Calculated properties

crystal, space group, case, method, remark, binding energy to the dislocation (positive if they attract) [eV]
cubic W, No. 229, "W-site Ti impurity at the mixed dislocation (b = 1/2⟨111⟩, character angle 71°), 1/2⟨111⟩(110) slip system, dislocation line along ⟨111⟩, one defect every 8.2 Å along the dislocation", r²SCAN on PBEsol geometries, this method missed its lab check, 0.18